First-principles data

LiZn2InTe4 (I-4); HSE06; formation energy -0.69 eV per atom
Mo4Co3Si5 (Amm2); r²SCAN; formation energy -0.38 eV per atom
iron gold arsenide (Fe₂Au₅As₃) (Pm); r2SCAN+rVV10; formation energy -0.04 eV per atom
La₂(Te₂O₄)(SO₄)₂ (P1̄); r2SCAN+rVV10; formation energy -2.13 eV per atom
dysprosium scandium germanide (Dy₂ScGe₂) (P4/mbm); r²SCAN; formation energy -0.94 eV per atom
strontium nickel zinc antimonide (Sr₃NiZn₂Sb₄) (P1̄); r²SCAN; formation energy -0.78 eV per atom
ruthenium oxide (Ru₃O₈) (P2₁/c); r²SCAN; formation energy -0.93 eV per atom
indium tantalum oxide (InTaO₂) (P1̄); r²SCAN; formation energy -2.06 eV per atom
Mg₃Sb₄S₉ (C2/m); r2SCAN+rVV10; formation energy -0.80 eV per atom
thallium copper titanium sulfide (TlCu₃Ti₂S₅) (P2₁/m); GGA-PBEsol; formation energy -0.77 eV per atom
NaMgScWO₆ (P2₁); r²SCAN; formation energy -2.86 eV per atom
Ni2Pt3 (C2/m); r²SCAN; formation energy -0.09 eV per atom
indium ruthenium molybdenum selenide (In₂RuMoSe₆) (P2₁/c); r2SCAN+rVV10; formation energy -0.58 eV per atom
Ti₃SiO₆ (P1̄); r2SCAN+U; formation energy -3.05 eV per atom
nickel boride (Ni₅B₃) (P4/mmm); r²SCAN; formation energy -0.14 eV per atom
indium vanadium telluride (InVTe₃) (Pnma); r2SCAN+rVV10; formation energy -0.47 eV per atom